| Formula | Case | Theory | Remark | ΔEB(Zn 2p) with respect to the pristine-film Zn average [eV] |
|---|---|---|---|---|
| a-InGaZnO4 model prepared by cooling at 270 K/ps | Zn atom (neighbours O at 1.99, 2.00, 2.05 and 2.05 Å; nearest metal Zn at 2.94 Å), defect-free, quenched sample 4 | LAK ΔSCF on r2SCAN geometries | not checked against measurements; a learned potential made the glass | 0.11 |